DFT results

| formula | symmetry | theory | result |
|---|---|---|---|
| triclinic C$_{10}$H$_9$BrCuNS | P$\bar{1}$ | r²SCAN+rVV10 shifted to the HSE06 gap | refractive index at 589 nm (at 17° from a) 1.69; refractive index at 589 nm (at 41° from c) 1.97; refractive index at 589 nm (at 45° from b) 2.18 |
| Ag4BeF6 | Cc | r²SCAN shifted to the HSE06 gap | refractive index at 589 nm (along b) 1.81; refractive index at 589 nm (nearly perpendicular to the ab plane) 1.85; refractive index at 589 nm (at 5° from a) 1.89 |